Computed values

Calculations on tetragonal Cs2Lu2Sb2S (I4/mmm) with HSE06 yield a theoretical band gap including spin-orbit coupling of 0.00 eV.
Calculations on BiRh2O5 (Pnma) with r2SCAN yield a 2p-projected electron count per O site in the occupied bands of 4.9 and a barycentre of the filled part of the O 2p band referenced to the Fermi energy of -4.43 eV.
With r2SCAN, we obtain for Nb2B3 (Cmcm) an elastic modulus c11 of 493 GPa, an elastic modulus c12 of 170 GPa, an elastic modulus c13 of 167 GPa, an elastic modulus c22 of 571 GPa, an elastic modulus c23 of 130 GPa and an elastic modulus c33 of 594 GPa.
With r2SCAN+rVV10, we obtain for tetragonal Tl2GeI2Cl2 (I4/mmm) a basal-plane hole effective mass of 0.13 mₑ and a c-axis hole effective mass of 2.8 mₑ.
Calculations on wurtz-kesterite Li2CoSnS4 with r2SCAN yield a Pugh's ductility index (B/G) of 2.21, a longitudinal wave velocity of 4.64 km s⁻¹, a shear sound velocity of 2.47 km s⁻¹, a Debye sound velocity v_D of 2.76 km s⁻¹, a Debye temperature of 296 K and a minimum phonon thermal conductivity of 0.70 W/m-K.
Calculations on orthorhombic RbPO2F2 (Pnma) with r2SCAN yield a Pugh's ductility index (B/G) of 2.19, a longitudinal wave velocity of 3.13 km s⁻¹, a shear sound velocity of 1.67 km s⁻¹, a Debye sound velocity v_D of 1.86 km s⁻¹, a Debye temperature of 216 K and a minimum phonon thermal conductivity of 0.55 W/m-K.
With r2SCAN, we obtain for the 99Ru Mössbauer spectrum of RuRhIn2 (Fm-3m) a Ru isomer shift relative to Ru metal of -0.82 mm/s and an e²qQ for Ru of 0.00 mm/s.
With r2SCAN+U, we obtain for monoclinic Li4NiMoO6 (C2) a m_e* of 2.40 mₑ.
Calculations on orthorhombic Y2RuIrGa4 (Amm2) with r2SCAN yield a closest Ir–Ga contact distance of 2.59 Å, a closest Ru–Ga contact distance of 2.59 Å, a closest Y–Ru contact distance of 2.86 Å and a closest Y–Ir contact distance of 2.89 Å.
With r2SCAN, we obtain for orthorhombic Sr4CuIn3 (Pmm2) an elastic modulus c44 of 12.6 GPa, an elastic modulus c55 of 15.5 GPa and an elastic modulus c66 of 22.8 GPa.
With r2SCAN, we obtain for hexagonal FrIrO3 (P6_3/mmc) a real relative permittivity (n² − k²) at 633 nm of 3.8 and an imaginary dielectric function ε_2(633 nm) of 0.26.
Calculations on triclinic CsH2TeCl8 (P-1) with r2SCAN+rVV10 yield a cesium electric field gradient (V_zz) of 2.25 ×10²¹ V/m², an asymmetry parameter of the electric field gradient at Cs of 0.68, a Cs quadrupolar coupling magnitude of 0.187 MHz, a highest nuclear quadrupole resonance frequency of cesium of 0.038 MHz, a hydrogen electric field gradient (V_zz) of 2.25 ×10²¹ V/m² and an asymmetry parameter of the electric field gradient at H of 0.01.